DFT results

LaCu₂P₂ (space group I4/mmm) | GGA-PBEsol (remark: without LO-TO splitting) | maximum zone-center phonon frequency (no LO-TO splitting) 287 cm^-1
Pd₂AuSi₄ (space group R3̄m) | GGA-PBEsol (remark: without LO-TO splitting) | maximum zone-center phonon frequency (no LO-TO splitting) 328 cm^-1
SrGeSe3 (space group C2/m) | PET-MAD-S 1.6 (machine-learned potential) (remark: without LO-TO splitting) | maximum zone-center phonon frequency (no LO-TO splitting) 316 cm^-1
Ag₃Cu₇ (space group P4mm) | MEAM (force field) (remark: without LO-TO splitting) | maximum zone-center phonon frequency (no LO-TO splitting) 226 cm^-1
Ta2WMn (space group P4/mmm) | GGA-PBEsol (remark: without LO-TO splitting) | maximum zone-center phonon frequency (no LO-TO splitting) 267 cm^-1
LaYPdCu (space group F-43m) | PET-OMat-S (machine-learned potential) (remark: without LO-TO splitting) | maximum zone-center phonon frequency (no LO-TO splitting) 128 cm^-1
PdCuZnAl (space group P4mm) | GGA-PBEsol (remark: without LO-TO splitting) | maximum zone-center phonon frequency (no LO-TO splitting) 305 cm^-1
WRu₃CoSi₅ (space group P4mm) | GGA-PBEsol (remark: without LO-TO splitting) | maximum zone-center phonon frequency (no LO-TO splitting) 455 cm^-1